Simulation summary

Formula; Case; Method; Remark; Result
amorphous ternary oxide containing indium and gallium in a mole ratio of 3 to 1; O atom (bonded to 4 In at 2.07 to 2.38 Å), undefected host, quenched structure no. 7; HSE06 on r2SCAN geometries; "such values missed their lab check; a learned potential made the glass"; oxygen-17 quadrupolar coupling C_Q -4.06 MHz
reaction NiCl* → Ni* + Cl* on Ni-terminated δ-Ni2Si(100) (axes b < a < c) precovered with 15.3 Si per nm²; cell cross-section 1.05 nm^2; harmonic transition-state theory on optB88-vdW//rev-vdW-DF2; "the same calculation in rev-vdW-DF2 missed its lab check on clean surfaces' barriers; a bond is so stretched that an adsorbate may be little more than its pieces; the barrier may be far too high, as the path may not begin at the reactant's lowest pose"; "decadic logarithm of the forward rate coefficient in s⁻¹ at 200 °C 7.4; decadic logarithm of the forward rate coefficient in s⁻¹ at 300 °C 8.3; decadic logarithm of the forward rate coefficient in s⁻¹ at 400 °C 8.9"
amorphous ternary oxide containing indium and zinc in a mole ratio of 2 to 1; "O atom (bonded to 3 In; 2.77 Å from the defect) at an O vacancy (charge +2; the missing O was bonded to 3 In and 1 Zn; nearest metals In at 2.3 Å, In at 2.3 Å, In at 2.6 Å, Zn at 2.7 Å and In at 3.3 Å)"; LAK on r2SCAN geometries; "such values missed their lab check; a learned potential made the glass; includes a lasting rearrangement of the glass"; oxygen-17 quadrupolar coupling C_Q 5.27 MHz
Ir(100) with adsorbed CH₃F; -; r2SCAN+rVV10//rev-vdW-DF2; the same calculation in rev-vdW-DF2 missed its lab check; "adsorption energy (negative values indicate binding) -0.34 eV; formation energy relative to CH₄(g), HF(g) and H₂(g) 0.86 eV"